Computed values

rev-vdW-DF2 run on Hf(CH3O)(CH3) adsorbed on Hf/N-terminated HfN(100) finished: d_min(Hf–N), adsorbate Hf to surface N = 2.05 Å, shortest Hf-Hf bond length at the adsorbate/surface interface = 3.09 Å, d_min(C–Hf), adsorbate C to surface Hf = 2.53 Å, d_min(O–Hf), adsorbate O to surface Hf = 2.25 Å, adsorbate Hf–C bond length = 2.25 Å, adsorbate Hf–O bond length = 2.07 Å